MgY4Se7 (Cm); mBEEF (remark: doubtful: it includes the strain energy of another functional's geometry); energy of formation: -1.9 eV per atom